First-principles data

## LiCu$_3$TiTe$_4$ (P$\bar{4}$3m), Na$_{\mathrm{Li}}$ defect, 1 out of 4
r²SCAN results
lattice constant a: 6.130 Å
mean distance from the doped site to its 4 nearest neighbours: 2.836 Å
change in volume per atom: 2.151 %